{"compound": "Sc4In3N7", "space_group": "C2/m", "method": "DFT (PBEsol)", "frequency of the lowest Γ-point optical mode (negative values denote imaginary frequencies) [cm^-1]": 115.2}
{"compound": "W2MoSi6", "space_group": "C222", "system": "(001) in-plane biaxial strain of -0.5%", "method": "PET-OMAD-S+D3(BJ) (machine-learned potential)", "frequency of the lowest Γ-point optical mode (negative values denote imaginary frequencies) [cm^-1]": 152.2}